DFT results

Task: estimate the r2SCAN result for Sn3P4 (R-3m).
Answer: mean density of states in a window of roughly ±0.4 eV centred on E<sub>F</sub> 0.227 states/eV per atom

Q: What does r2SCAN give for NbO2 (Pnma)?
A: The mean density of states in a window of roughly ±0.4 eV centred on E<sub>F</sub> is 0.465 states/eV per atom.

Task: estimate the r2SCAN result for a neutral zirconium vacancy defect (VZr) (11-fold site) in Zr<sub>6</sub>SnBi<sub>2</sub> (P31m, No. 157) (27-atom cell).
Answer: mean density of states in a window of roughly ±0.4 eV centred on E<sub>F</sub> 0.510 states/eV per atom

Q: What does r2SCAN give for a neutral aluminum vacancy defect (VAl) in BaMgZn<sub>2</sub>Al<sub>2</sub> (P-3m1, No. 164) (24-atom cell)?
A: The mean density of states in a window of roughly ±0.4 eV centred on E<sub>F</sub> is 0.440 states/eV per atom.

Task: estimate the r2SCAN result for a lanthanum dopant on a titanium site (LaTi) in rock-salt titanium carbide (1 in 16).
Answer: mean density of states in a window of roughly ±0.4 eV centred on E<sub>F</sub> 0.179 states/eV per atom

Q: What does HISS give for Sc5Cu2 (C2/c)?
A: The mean density of states in a window of roughly ±0.4 eV centred on E<sub>F</sub> is 0.582 states/eV per atom.

Task: estimate the PBEsol result for a platinum dopant on a palladium site (PtPd) in Ba<sub>4</sub>PdAg<sub>3</sub> (Pmm2, No. 25) (1 in 4).
Answer: mean density of states in a window of roughly ±0.4 eV centred on E<sub>F</sub> 0.684 states/eV per atom

Task: estimate the r2SCAN result for neutral vanadium on the aluminum site in V<sub>2</sub>AlN (R-3m, No. 166) (28-atom cell).
Answer: mean density of states in a window of roughly ±0.4 eV centred on E<sub>F</sub> 0.826 states/eV per atom

Q: What does r2SCAN give for an yttrium dopant on a barium site (YBa) in BaPtGa<sub>2</sub> (R-3m, No. 166) (1 in 8)?
A: The mean density of states in a window of roughly ±0.4 eV centred on E<sub>F</sub> is 0.617 states/eV per atom.

Task: estimate the r2SCAN+SOC result for a hafnium dopant on a zirconium site (HfZr) in Zr<sub>3</sub>Au<sub>3</sub>Cu<sub>2</sub> (P-62m, No. 189) (1 in 9).
Answer: mean density of states in a window of roughly ±0.4 eV centred on E<sub>F</sub> 0.804 states/eV per atom

Task: estimate the PBEsol result for Sc8GeAs5 (I-4).
Answer: mean density of states in a window of roughly ±0.4 eV centred on E<sub>F</sub> 0.844 states/eV per atom

Q: What does PBEsol give for a lead dopant on a silver site (PbAg) in Y<sub>4</sub>Ag (I4/m, No. 87) (1 in 5)?
A: The mean density of states in a window of roughly ±0.4 eV centred on E<sub>F</sub> is 1.326 states/eV per atom.

Task: estimate the r2SCAN+SOC result for ZrPd<sub>14</sub>In (P4/mmm, No. 123).
Answer: mean density of states in a window of roughly ±0.4 eV centred on E<sub>F</sub> 0.965 states/eV per atom

Task: estimate the MS-B86bl result for a phosphorus dopant on an iridium site (PIr) in Ba<sub>2</sub>IrO<sub>4</sub> (I4/mmm, No. 139) (1 in 5).
Answer: mean density of states in a window of roughly ±0.4 eV centred on E<sub>F</sub> 0.360 states/eV per atom

Q: What does LDA give for gold (C2/m, No. 12) (remark: doubtful)?
A: The mean density of states in a window of roughly ±0.4 eV centred on E<sub>F</sub> is 0.248 states/eV per atom.

Q: What does r2SCAN+D3(BJ)-ATM+SOC give for V<sub>2</sub>Pd<sub>8</sub>As (P-1, No. 2)?
A: The mean density of states in a window of roughly ±0.4 eV centred on E<sub>F</sub> is 0.693 states/eV per atom.